compound & symmetry & functional & result & lab value \\
\hline
Co4 Ga1 Ge3 & R3, rhombohedral & r2SCAN meta-GGA & crystal elongation from the Wulff construction 1.004; equilibrium morphology flatness 1; average surface energy of the equilibrium crystal shape 1.41 J/m2; E$_{f}$ of a 5 nm nanoparticle 0.051 eV/atom; equilibrium morphology sphericity 0.94 & - \\
Al1 Ca2 Ge2 & Immm, orthorhombic & r2SCAN meta-GGA & formation enthalpy -0.6 eV/atom & - \\
PtCu & P4/mmm & r2SCAN meta-GGA & crystal density 15.93 g/cm³; energy relative to competing phases 31 meV per atom; atomization energy per atom 4.94 eV/atom; total DOS at the Fermi energy 0.79 per eV per atom & PtCu (hongshiite, R-3m): density 15.75 g/cm³ \\
Mg3 Ni1 O4 & Pm$\bar{3}$m, cubic & r2SCAN+U & formation enthalpy -2.6 eV/atom & - \\